MnFe3Co, (010) film, about 8 Å thick (on the ordered crystal's own axes), with Pd for the outermost Mn by r²SCAN => DOS near EF (about ±0.2 eV) 0.635 states/eV per atom, spin polarization ratio near the Fermi energy -57.59 %, largest local magnetic moment (spin contribution) 3.343 Bohr magnetons
Y2Cu2O5 (010) surface (space group C2/m, no. 12), 5.8 Å thin film by HISS => calculated VBM–CBM gap 0.6 eV
Zn3V2O8 (zinc orthovanadate) (space group Cmce, no. 64), tellurium dopant on a zinc site (Te(Zn)) (site 1 of 2), 1 in every 6 substituted by PBEsol => substitution energy E_sub 4.2 eV
ordered In0.6Ga0.4N (space group I-4m2, no. 119), aluminum dopant on a gallium site (AlGa), 1 in every 10 substituted by r²SCAN => substitution energy E_sub -1.8 eV
Hf2Si (dihafnium silicide) (space group I4/mcm, no. 140), magnesium dopant on a silicon site (MgSi), 1 in every 8 substituted by r²SCAN => lattice parameter along the a axis 6.599 Å, lattice parameter c 5.211 Å, average distance from the dopant site to its 10 nearest neighbors 2.832 Å, ΔV_atom/V_atom 2.050 %
Au2Cu (space group I4/mmm, no. 139) by EAM (force field) => V/N 15 A^3/atom
ZrSn2SSe5 (space group Cm, no. 8), 2D slab, 1L nanosheet by rVV10 => ionisation energy 6.0 eV
AuInTe2, neutral vacancy on the gold sublattice (VAu) in a sheet, calculated in a cell of 32 atoms by HSE12 => electron affinity (EA) 4.5 eV
Cd2ZnS2Se (space group Cmc2_1, no. 36) by MACE-MPA-0 (machine-learned potential) => bulk modulus B0 52 GPa
La3RhAg2In3 (space group P-62m) by HSE06 => calculated VBM–CBM gap 0.0 eV
Ba2Pt4NiGe3 (space group P-4m2, no. 115), neutral vacancy on the germanium sublattice (VGe) (5-fold site), 30-atom supercell, referenced to the pure elements by PBEsol => energy of formation 1.8 eV
CaGa4 (space group P-1) by r²SCAN => DOS near EF (about ±0.4 eV) 0.186 states/eV per atom
Ga2Al2N3As (space group P1, no. 1), silicon dopant on an arsenic site (SiAs) (next to 1 Al and 3 Ga), 1 in every 4 substituted by SOGGA => DOS near EF (about ±0.4 eV) 0.050 states/eV per atom
Ca2ZrSnS6 (010) surface (space group P2_1/c, no. 14), 14.0 Å thin film by PBEsol => γ_surf 0.6 J/m^2
MgTe (magnesium telluride) (space group Cmc2_1, no. 36) by TASK => direction-averaged hole mass mh (harmonic mean) 0.617 m_0
Y4AgIn (110) surface (space group P4/mmm, no. 123), 5.0 Å thin film by HSE06 (remark: doubtful: it includes the strain energy of another functional's geometry) => γ_surf 0.9 J/m^2
PtPd3P (space group C2/m, no. 12) by PET-MAD-S 1.6 (machine-learned potential) => lowest zone-centre optic mode frequency (negative when imaginary) 14.62 1/cm
ZrTi2Sn2S10 (space group P3m1, no. 156), nitrogen dopant on a sulfur site (NS) (site 6 of 10), 1 in every 30 substituted by r2SCAN+D3(BJ) => total spin magnetic moment of the cell 1 Bohr magnetons, largest local magnetic moment (spin contribution) 0.730 Bohr magnetons
Pb4CdS3Se2 (11-20) surface (space group R3m, no. 160), 4.2 Å thin film by HSE06 => calculated Eg (direct) 2.595 eV
HfPo (001) surface (space group Fm-3m, no. 225), 8.9 Å thin film by r2SCAN+SOC (remark: doubtful) => DOS near EF (about ±0.2 eV) 1.344 states/eV per atom
RhPoBr, neutral vacancy on the rhodium sublattice (VRh) in a sheet, 36-atom supercell, referenced to the pure elements by HSE06 => energy of formation 2.3 eV
Sr2ZrSnO6 (space group P2_1/c, no. 14) by PBEsol => me* 0.57 m_0
LuBiO3 (100) surface (space group Pnma, no. 62), 9.1 Å thin film by HISS+SOC => electron affinity (EA) 3.0 eV
ZrCuSn (space group P-6m2, no. 187), lead dopant on a tin site (PbSn), 1 in every 12 substituted by SOGGA (remark: doubtful: it includes the strain energy of another functional's geometry) => substitution energy E_sub 1.0 eV
Hf3Au5 (space group P4/mmm, no. 123), neutral vacancy on the gold sublattice (VAu) (site 2 of 3), 32-atom simulation cell, Au-rich chemical potentials by r²SCAN => energy of formation 1.6 eV
VRh2Ga (space group I4/mmm, no. 139) by r²SCAN => lattice parameter along the a axis 3.972 Å, lattice parameter c 6.887 Å
Sc3SiC (space group Pm-3m, no. 221), neutral vacancy on the carbon sublattice (VC), 35-atom supercell, referenced to the pure elements by PET-OMAD-S (machine-learned potential) => energy of formation 2.3 eV
NaBaAgSnS4 (space group I-4, no. 82), arsenic dopant on a sulfur site (AsS), 6.25% As substitution by PBEsol => total spin magnetic moment of the cell 0.999 Bohr magnetons, largest local magnetic moment (spin contribution) 0.215 Bohr magnetons
IrPTe, film with its surfaces parallel to the (100) planes, ≈10-Å-thick layer, indices in the ordered crystal's lattice basis by r²SCAN => calculated VBM–CBM gap 0.0 eV
2H delafossite YCuO2, nickel dopant on a copper site (NiCu), 1 in every 8 substituted by r²SCAN => substitution energy E_sub 0.8 eV
WCrB (space group Immm) by HSE06 => calculated VBM–CBM gap 0.0 eV
Zn6AgTi7O21 (space group R3), far pair by MACE-MPA-0+D3(BJ) (machine-learned potential) => pair interaction energy (negative = attractive) 0.204 eV